one Se atom on suspended h-BN monolayer with 6 O atoms substituted at the rim of a four-atom vacancy made of one N and its three neighbours by RPBE-D3(0) on r²SCAN+rVV10 geometries (remark: r2SCAN+rVV10 missed the one such barrier measured; partly strain, at r2SCAN+rVV10's lattice constant) -> energy at the permeation saddle point (free-atom limit taken as zero) 1.48 eV, transition-state energy for passing through, relative to an adatom on the pristine sheet 1.89 eV
one Si atom on free-standing monolayer h-BN with an O-substituted single B vacancy (its 3 rim atoms replaced by O) by r²SCAN+rVV10 (remark: r2SCAN+rVV10 missed the one such barrier measured; bonds of the sheet break open) -> energy at the permeation saddle point (free-atom limit taken as zero) 1.35 eV, transition-state energy for passing through, relative to an adatom on the pristine sheet 2.09 eV
lone niobium adatom on suspended monolayer 1H-WS2 with one oxygen dopant replacing an S atom of the upper face by RPBE on r²SCAN+rVV10 geometries (remark: the same calculation in r2SCAN+rVV10 missed its lab check) -> ΔETS for atom permeation, referenced to the gas-phase atom 1.28 eV, energy relative to an adatom on the pristine sheet at the transition state for passing through 2.87 eV
one S atom on freestanding graphene perforated by a six-carbon, single-hexagon pore by r²SCAN+rVV10 (remark: not checked against measurements; roughly relaxed, and needn't be a minimum or a saddle) -> energy with respect to the isolated atom, constrained at the neck of the widest channel -3.40 eV
V adatom on a free-standing 1T-PtS2 monolayer containing a single top-layer S vacancy by RPBE on r²SCAN+rVV10 geometries (remark: the same calculation in r2SCAN+rVV10 missed its lab check) -> ΔETS for atom permeation, referenced to the gas-phase atom -2.59 eV
isolated Nb atom on free-standing monolayer 1H-MoS2 with one Re-for-Mo substitution by RPBE on r²SCAN+rVV10 geometries (remark: the same calculation in r2SCAN+rVV10 missed its lab check) -> ΔETS for atom permeation, referenced to the gas-phase atom -1.06 eV, energy relative to an adatom on the pristine sheet at the transition state for passing through 1.10 eV
one F atom on free-standing graphene with a single C vacancy whose 3 rim atoms are replaced by N by HSE06-D3(BJ) on r²SCAN+rVV10 geometries (remark: r2SCAN+rVV10 missed the one such barrier measured; partly strain, at r2SCAN+rVV10's lattice constant) -> energy at the permeation saddle point (free-atom limit taken as zero) 1.57 eV, ETS for penetration relative to ½ F2 2.32 eV, transition-state energy for passing through, relative to an adatom on the pristine sheet 2.81 eV
isolated Sr atom on free-standing monolayer 1H-MoS2 with one ring bounded by three vacant S columns by RPBE on r²SCAN+rVV10 geometries (remark: the same calculation in r2SCAN+rVV10 missed its lab check) -> ΔETS for atom permeation, referenced to the gas-phase atom 1.13 eV, energy relative to an adatom on the pristine sheet at the transition state for passing through 1.83 eV
Zr adatom on a free-standing 1T-HfSe2 monolayer containing a single top-layer Se vacancy by rev-vdW-DF2 on r²SCAN+rVV10 geometries (remark: the same calculation in r2SCAN+rVV10 missed its lab check; may not be converged) -> ΔETS for atom permeation, referenced to the gas-phase atom -3.57 eV, energy relative to an adatom on the pristine sheet at the transition state for passing through 1.56 eV
one calcium atom on free-standing monolayer 1H-MoSe2 with a vacancy of one molybdenum and three of its selenium neighbours (cut from the upper face) by HSE06+rVV10 on r²SCAN+rVV10 geometries (remark: the same calculation in r2SCAN+rVV10 missed its lab check; the saddle is unconfirmed) -> ΔETS for atom permeation, referenced to the gas-phase atom -3.55 eV, energy relative to an adatom on the pristine sheet at the transition state for passing through -2.33 eV